Simulation summary

Si3O4N2H2 [I-42m] by r2SCAN+rVV10 → total (electronic + ionic) dielectric constant 3.4
GeVO4 [Cmmm] by r2SCAN+U, with HSE06's ε∞ → total (electronic + ionic) dielectric constant 44.2
CsSrI3 [Cmcm] by r2SCAN → total (electronic + ionic) dielectric constant 6.1
Fe2TiO5 [C2/m] by r2SCAN+U, with HSE06's ε∞ → total (electronic + ionic) dielectric constant 31.7
Mg2(CH2O2N)(BO3) [Ama2] by r2SCAN+rVV10 → total (electronic + ionic) dielectric constant 3.9